Calculated properties

With r²SCAN, we obtain for the complex formed by a boron-on-carbon substitution and a scandium-on-silicon substitution in 4H-SiC (lowest formation energy configuration for each q) (remark: not checked against measurements) an E(-1/0) - E_VBM of 0.91 eV, a d(ET − EV)/dp, 0/-1 level of 11 meV/GPa and a linear pressure coefficient of E_CBM − ε(0/-1) of -8 meV/GPa.

With HISS, we obtain for a strontium-on-gallium substitution in β-Ga₂O₃ [#12] (6-fold O-coordinated Ga site, mean distance 2.00 Å, total magnetic moment 1 μB for q = +2 and 2 μB for q = +1) (remark: the same atoms are lower as another defect; the spin is unsure; may be a broken-symmetry spin state; this method missed its lab check) an E(+1/+2) - E_VBM of 0.69 eV and an E_CBM - E(+1/+2) of 4.70 eV.

Calculations on Sn on Si's site next to interstitial N in diamond cubic Si [Fd-3m] (net spin 0 μB at charge +1 and 1 μB at charge 0) with HISS (remark: this method missed its lab check) yield an E(0/+1) - E_VBM of 0.79 eV and an E_CBM - E(0/+1) of 0.63 eV.

Calculations on Si on Ba's site in rhombohedral BaTiO3 [R3m] with r²SCAN with HSE06 band edges (remark: the host's gap is unsure) yield an E(0/+2) - E_VBM of 3.14 eV and an E_CBM - E(0/+2) of 0.82 eV.

Calculations on the complex formed by a germanium-on-silicon substitution and a tin-on-silicon substitution in alpha-quartz SiO₂ (total spin moment of 1 μB in the -1 charge state and 0 μB in the -2 charge state) with r²SCAN (remark: the same atoms are lower as another defect; this method missed its lab check) yield an E(-2/-1) - E_VBM of 5.52 eV and an E_CBM - E(-2/-1) of 1.09 eV.

Calculations on Si on O's site in HfZrO4 [Cmmm] (on the 4g site with 1 Hf + 2 Zr neighbours at a mean 2.10 Å) with G0W0@r²SCAN + r²SCAN relaxation energies (remark: a charge may not be stable; the host's gap may be too narrow; not converged with the cell's size; not checked against measurements) yield an E(-4/-3) - E_VBM of 4.95 eV.

Calculations on free-standing monolayer 2H-WSe₂ with Te replacing Se next to a vacancy of Se in the opposite Se plane with r²SCAN+rVV10 + SOC (remark: such values missed their lab check) yield an E(-1/0) - E_VBM of 1.28 eV, an E_CBM - E(-1/0) of 0.13 eV and an absolute (0/-1) transition level (vacuum level = 0) of -3.81 eV.

Calculations on an osmium-on-indium substitution in cubic In₂O₃ (6-fold O-coordinated In site, mean distance 2.18 Å, total magnetic moment 3 μB for q = +2 and 2 μB for q = +1) with DD-r²SCAN yield an E(+1/+2) - E_VBM of 2.59 eV and an E_CBM - E(+1/+2) of 0.93 eV.

With HSE, we obtain for the complex formed by a gallium-on-germanium substitution and a silicon-on-germanium substitution in rutile GeO₂ [#136] (lowest formation energy configuration for each q) (remark: not checked against measurements) an E(-1/0) - E_VBM of 0.34 eV, a d(ET − EV)/dp, 0/-1 level of -6 meV/GPa and a linear pressure coefficient of E_CBM − ε(0/-1) of 58 meV/GPa.

Calculations on the complex formed by an arsenic-on-nitrogen substitution and the nitrogen self-interstitial in wurtzite GaN [#186] (total spin moment of 0 μB in the +3 charge state and 1 μB in the +2 charge state) with r²SCAN (remark: it has rearranged away from the named sites; one charge is never the lowest (negative U); this method missed its lab check) yield an E(+2/+3) - E_VBM of 0.87 eV and an E_CBM - E(+2/+3) of 1.49 eV.

Calculations on a tellurium-on-sulfur substitution in CdI2-type HfS₂ with r²SCAN+rVV10 with HSE06 band edges + a polaron self-interaction correction (remark: may be too deep) yield an E(0/+1) - E_VBM of 0.14 eV and an E_CBM - E(0/+1) of 1.71 eV.

With r²SCAN+rVV10 with HSE06 band edges, we obtain for a platinum interstitial in zinc-blende CdTe (remark: a lower state may be missing; spin-orbit coupling matters here, and is left out; less sure for a partly filled d or f shell) an E(0/+1) - E_VBM of 0.45 eV and an E_CBM - E(0/+1) of 1.13 eV.

Calculations on a manganese interstitial in zircon (ZrSiO₄) with HSE (remark: a lower state may be missing; less sure for a partly filled d or f shell; the host's gap may be too narrow; this method missed its lab check) yield an E(+3/+4) - E_VBM of 0.73 eV, an E_CBM - E(+3/+4) of 5.73 eV, an E(+2/+3) - E_VBM of 1.90 eV, an E_CBM - E(+2/+3) of 4.56 eV, an E(+1/+2) - E_VBM of 4.18 eV and an E_CBM - E(+1/+2) of 2.27 eV.

With DD-r²SCAN, we obtain for the complex formed by a titanium-on-hafnium substitution and an yttrium-on-hafnium substitution in baddeleyite-type HfO₂ (lowest formation energy configuration for each q) (remark: the pair may not be bound; its two charges lie on unlike sites or axes; not checked against measurements) an E(-3/-2) - E_VBM of 5.97 eV, a d(ET − EV)/dp, -2/-3 level of 41 meV/GPa and a linear pressure coefficient of E_CBM − ε(-2/-3) of -34 meV/GPa.

With r²SCAN, we obtain for Al on As's site in zinc-blende AlAs [F-43m] (net spin 2 μB at charge +2 and 3 μB at charge +1) (remark: one charge is never the lowest (negative U); one charge would lose its carrier to a band; this method missed its lab check) an E(+1/+2) - E_VBM of -0.14 eV and an E_CBM - E(+1/+2) of 1.95 eV.

With HSE, we obtain for Rh on Ca's site in CaF2 [Fm-3m] (remark: less sure for a partly filled d or f shell; the host's gap may be too narrow) an E(+1/+2) - E_VBM of 1.88 eV, an E_CBM - E(+1/+2) of 7.56 eV, an E(0/+1) - E_VBM of 3.44 eV, an E_CBM - E(0/+1) of 6.00 eV, an E(-1/0) - E_VBM of 6.22 eV and an E_CBM - E(-1/0) of 3.22 eV.

Calculations on a platinum-on-antimony substitution in orthorhombic Sb₂Se₃ [#62] (substitutional on Wyckoff letter c (multiplicity 4), selenium coordination number 6, mean neighbour distance 2.95 Å) with r²SCAN+rVV10 with HSE06 band edges (remark: spin-orbit coupling matters here, and is left out; less sure for a partly filled d or f shell) yield an E(-1/+1) - E_VBM of 0.41 eV and an E_CBM - E(-1/+1) of 1.00 eV.

With DD-RSH-CAM, we obtain for a rhodium-on-gallium substitution in ordered Ga₀.₈₇₅Al₀.₁₂₅As [#216] (atomically ordered alloy, substitution at the 4a Wyckoff site, 4 neighbouring As atoms, average site–As distance 2.46 Å) (remark: spin-orbit coupling matters here, and is left out; less sure for a partly filled d or f shell; a charge may not be stable) an E(+1/+2) - E_VBM of 0.00 eV, an E_CBM - E(+1/+2) of 1.71 eV, an E(0/+1) - E_VBM of 0.59 eV, an E_CBM - E(0/+1) of 1.12 eV, an E(-1/0) - E_VBM of 0.82 eV and an E_CBM - E(-1/0) of 0.89 eV.

Calculations on an arsenic-on-selenium substitution in zinc-blende ZnSe [#216] (lowest formation energy configuration for each q) with DD-r²SCAN (remark: not checked against measurements) yield an E(-1/0) - E_VBM of 0.71 eV, a d(ET − EV)/dp, 0/-1 level of -10 meV/GPa and a linear pressure coefficient of E_CBM − ε(0/-1) of 80 meV/GPa. In the lab, ZnSe (F-43m) shows a defect level above the valence band of 110 meV (for As, acceptor, approximate value).

Calculations on a palladium interstitial in ordered GeSe₀.₂₅S₀.₇₅ [#2] (atomically ordered alloy) with r²SCAN+rVV10 with HSE06 band edges (remark: a lower state may be missing; less sure for a partly filled d or f shell; a charge may not be stable) yield an E(+1/+2) - E_VBM of 0.25 eV, an E_CBM - E(+1/+2) of 1.36 eV, an E(0/+1) - E_VBM of 0.30 eV and an E_CBM - E(0/+1) of 1.32 eV.

With r²SCAN, we obtain for the complex formed by a carbon-on-silicon substitution and a titanium-on-silicon substitution in beta-Si₃N₄ [#176] (total magnetic moment 0 μB for q = -2 and 1 μB for q = -3, metastable configuration at q = -2) (remark: it has rearranged away from the named sites; this method missed its lab check) an E(-3/-2) - E_VBM of 4.17 eV and an E_CBM - E(-3/-2) of 0.82 eV.

With DD-RSH-CAM, we obtain for an iridium-on-aluminum substitution in ordered AlSb₀.₇₅As₀.₂₅ [#215] (atomically ordered alloy) (remark: spin-orbit coupling matters here, and is left out; less sure for a partly filled d or f shell; a charge may not be stable) an E(-2/-1) - E_VBM of 1.47 eV and an E_CBM - E(-2/-1) of 0.01 eV.

Calculations on an iridium-on-carbon substitution in Si₂CN₄ [#41] with DD-RSH-CAM (remark: spin-orbit coupling matters here, and is left out; less sure for a partly filled d or f shell) yield an E(0/+1) - E_VBM of 2.64 eV, an E_CBM - E(0/+1) of 4.81 eV, an E(-1/0) - E_VBM of 3.56 eV, an E_CBM - E(-1/0) of 3.89 eV, an E(-2/-1) - E_VBM of 4.96 eV and an E_CBM - E(-2/-1) of 2.50 eV.

Calculations on Hf on Al's site next to Y on Al's site in wurtzite AlN [P63mc] (in its lowest form at each charge) with DD-r²SCAN (remark: its two charges lie on unlike sites or axes; not checked against measurements) yield an E(0/+1) - E_VBM of 5.05 eV, a d(ET − EV)/dp, +1/0 level of 13 meV/GPa and a linear pressure coefficient of E_CBM − ε(+1/0) of 31 meV/GPa.